Computed values

hcp Sc [P63/mmc] by revPBE -> density of states within about 0.2 eV of the Fermi level 2.082 states/eV per atom, mean Fermi velocity 2.217 10⁵ m/s
Ni2In-type Co2Ge by LDA -> density of states within about 0.2 eV of the Fermi level 1.174 states/eV per atom
cubic Eu3FeO [Pm-3m] by PBEsol (remark: doubtful) -> density of states within about 0.2 eV of the Fermi level 2.681 states/eV per atom, spin polarisation near the Fermi level 9.56 %
tetragonal TiWN2 [P4/mmm] by rSCAN -> density of states within about 0.2 eV of the Fermi level 0.546 states/eV per atom, mean Fermi velocity 6.294 10⁵ m/s